DFT results

Q: What does PBEsol give for Ag3LiCl4 (C2/m, #12) (+1.5% biaxial strain parallel to (001))?
A: The electron effective mass is 0.30 electron masses.

Task: estimate the PBE result for Sc2CdO4 (Fd-3m, #227).
Answer: electron effective mass 0.36 electron masses

Task: estimate the PBE result for Mg2Zn2Si4P3N5 (P1) (+2% uniaxial strain along [100], other dimensions held).
Answer: electron effective mass 0.59 electron masses

Q: What does LDA give for cubic ZrO2 (Fm-3m)?
A: The electron effective mass is 0.75 electron masses.

Task: estimate the vdW-DF result for NbLiCl6 (R-3, #148) (-2.4% [0001] uniaxial strain).
Answer: electron effective mass 1.85 electron masses

Task: estimate the r2SCAN result for TiHfPb2O6 (Fm-3m, #225) (uniaxial [110] strain of +2.4%, laterally clamped) (remark: doubtful).
Answer: electron effective mass 0.89 electron masses

Q: What does PBE give for Ta2O5 (Pmmn, #59) (+1.5% biaxial strain parallel to (010))?
A: The electron effective mass is 0.53 electron masses.

Task: estimate the revPBE result for ordered Sc0.75In0.25N (Cmmm, #65).
Answer: electron effective mass 0.31 electron masses

Q: What does PBE give for Cd2RbKF6 (Fm-3m, #225)?
A: The electron effective mass is 0.44 electron masses.

Q: What does WC give for TiSiC2 (P3m1) (remark: doubtful)?
A: The electron effective mass is 0.90 electron masses.

Task: estimate the PBEsol result for 2H delafossite GaCuO2 (-1.5% biaxial strain parallel to (0001)).
Answer: electron effective mass 0.44 electron masses

Q: What does PBEsol give for AlInScN3 (Imm2, #44)?
A: The electron effective mass is 0.52 electron masses.

Q: What does LDA give for berlinite-type GaPO4 (+3.6% biaxial strain parallel to (0001))?
A: The electron effective mass is 0.50 electron masses.

Q: What does BLYP+U give for BiMnS2Cl (C2/m, #12) (+3% biaxial strain parallel to (001))?
A: The electron effective mass is 0.42 electron masses.

Q: What does revPBE give for Sn3S4Se2 (P3m1, #156)?
A: The electron effective mass is 0.37 electron masses.

Q: What does PBE give for PbCsBr2I (Amm2, #38) (uniaxial [100] strain of +3%, laterally clamped)?
A: The electron effective mass is 0.21 electron masses.

Q: What does PBE give for SnZrPb2O6 (Amm2, #38) (-2.25% equibiaxial strain in (100), other strain components zero)?
A: The electron effective mass is 0.29 electron masses.

Q: What does PBEsol give for SnRbF3 (Pm-3m, #221)?
A: The electron effective mass is 0.36 electron masses.

Task: estimate the PBEsol result for ordered Zr0.5Ti0.5O2 (Pmma, #51).
Answer: electron effective mass 0.71 electron masses

Task: estimate the rev-vdW-DF2 result for Sn2CdGeO4 (Cm, #8) (at 1.5 GPa).
Answer: electron effective mass 0.89 electron masses

Q: What does revPBE give for AlGa2ScN4 (Pm, #6) (uniaxial [010] strain of +2%, laterally clamped)?
A: The electron effective mass is 0.26 electron masses.

Q: What does PBE+D3 give for HgZnH3F (Amm2, #38)?
A: The electron effective mass is 0.35 electron masses.

Task: estimate the rev-vdW-DF2 result for Pb2Sr2O3S (Fmm2, #42).
Answer: electron effective mass 0.33 electron masses

Q: What does mBJ give for BiLi2SbO4 (Pmma, #51)?
A: The electron effective mass is 0.32 electron masses.